{"compound": "amorphous oxide with a metal composition of In:Ga:Zn = 10:1:1", "system": "In atom (neighbours O at 2.11, 2.11, 2.11, 2.23, 2.26 and 2.30 Å; nearest metal Ga at 3.02 Å; 5.13 Å from the defect) at an O vacancy (charge +1; the missing O was bonded to 2 In and 1 Ga; nearest metals Ga at 2.0 Å, In at 2.3 Å, In at 2.7 Å, Zn at 3.6 Å and Ga at 3.8 Å)", "method": "LAK on r2SCAN geometries", "remark": "not checked against measurements; a learned potential made the glass; the isotropic part lacks core polarization; this form is never the stable one in HSE06", "Fermi contact term for ¹¹⁵In [MHz]": 51.3, "weakest principal hyperfine coupling to the indium-115 nucleus [MHz]": 48.2, "¹¹⁵In hyperfine coupling tensor principal component (intermediate in magnitude) [MHz]": 48.5, "largest-magnitude principal value of the ¹¹⁵In hyperfine tensor [MHz]": 57.2}
{"compound": "the reaction AlH(CH3)2Cl* → Al(CH3)2Cl* + H* on Al-terminated Al3Ti(110)", "method": "rev-vdW-DF2", "remark": "this method puts whole depositions too far uphill; an adsorbate has partly split", "energy change of the surface reaction, each species adsorbed on its own [eV]": 0.18}
{"compound": "α-quartz SiO2", "space_group": "P3221", "system": "Mg on Si's site next to interstitial F, charge -2, spin 1/2, about C1 symmetry, nucleus: Mg with 4 O at 1.89 to 2.19 Å and 1 F at 2.09 Å, part of the defect, 2.19 Å from the atom with the most spin", "method": "DD-PBE0 on HSE06 geometries", "remark": "the isotropic part lacks core polarization", "isotropic hyperfine constant a(²⁵Mg) [MHz]": 1.11, "b(²⁵Mg) = (A∥ − a)/2 [MHz]": -0.53}
{"compound": "GaAl7N8", "space_group": "Cm", "system": "Fe on Al's site, an ordered alloy, on the 2a site with 4 N neighbours at a mean 1.90 Å", "method": "HSE06", "remark": "this method missed its lab check on levels", "emission bandwidth at 300 K for hole capture by a center of charge -1 [eV]": 0.59}
{"compound": "a-InGaZnO4 (cooling rate 3 K/ps)", "system": "Ga atom (neighbours O at 1.83, 1.84, 1.84 and 1.92 Å; nearest metal Zn at 3.16 Å; 2.75 Å from the defect) at interstitial H (charge 0; as H on metal; nearest metals Zn at 1.8 Å, Ga at 2.7 Å, Zn at 2.8 Å, Ga at 3.1 Å and Ga at 3.2 Å)", "method": "HSE06 on r2SCAN geometries", "remark": "a learned potential made the glass; this method's Ga and In couplings were 30 to 70% too small in two measured radicals; the isotropic part lacks core polarization; this form is never the stable one in HSE06", "isotropic average Tr(A)/3 of the ⁶⁹Ga hyperfine tensor [MHz]": -20.5, "smallest-magnitude ⁶⁹Ga A-tensor principal value [MHz]": -19.5, "⁶⁹Ga hyperfine coupling Ayy (intermediate-magnitude principal value) [MHz]": -20.9, "⁶⁹Ga hyperfine principal value (largest in magnitude) [MHz]": -21.0}
{"compound": "first-order saddle point along the gas-phase silylation pathway from Ti(CH3)Cl3 + SiH4 to Ti(SiH3)Cl3 + CH4", "system": "singlet path", "method": "ωB97X-D3(BJ)", "Ti-C distance (breaking bond) [Å]": 2.23, "MBO(Ti–C) for the breaking bond": 0.77, "H-Si distance (breaking bond) [Å]": 1.77, "MBO(H–Si) for the breaking bond": 0.34, "bond-forming Ti···Si distance [Å]": 2.71, "Mayer bond order of the incipient Ti···Si bond": 0.58}
{"compound": "Ge", "system": "Si–F defect pair (Si_Ge–F_i), at the measured lattice, charge +1", "method": "r2SCAN", "remark": "such values missed their lab check; one k-point can split like atoms by about 0.3 eV", "initial-state Ge 2p BE shift vs. the perfect crystal (avg. of 4 atoms, 4.5 Å from defect center) [eV]": 0.27, "initial-state Ge 2p BE shift vs. pristine bulk (one atom, 4.6 Å from defect center) [eV]": 0.26}
{"compound": "HfO4Si", "space_group": "I4_1/amd", "system": "Hf-site Nb (NbHf)", "method": "r2SCAN", "remark": "the spin is unsure", "N_unpaired (q = +1)": 0.0, "N_unpaired (q = 0)": 1, "N_unpaired (q = -1)": 2, "Nb site-projected magnetic moment inside the PAW augmentation sphere, defect charge 0 [μ_B]": 0.80, "Nb site-projected magnetic moment inside the PAW augmentation sphere, defect charge -1 [μ_B]": 1.56}